{"formula": "In4Bi3N", "sg": "P-43m", "xc": "r²SCAN", "density ρ [g/cm³]": 7.284, "average nearest-neighbour interatomic distance [Å]": 2.506, "a [Å]": 6.306, "mean interatomic distance between nitrogen and its 4 nearest neighbouring atoms [Å]": 2.255, "mean interatomic distance between bismuth and its 4 nearest neighbouring atoms [Å]": 2.924}
{"formula": "RbKScF5", "sg": "Pmmm", "xc": "r²SCAN", "density ρ [g/cm³]": 2.825, "average nearest-neighbour interatomic distance [Å]": 2.242, "a [Å]": 4.040, "lattice parameter b [Å]": 6.073, "lattice parameter c [Å]": 6.339, "average of the 6 shortest interatomic distances from the Sc site [Å]": 1.998}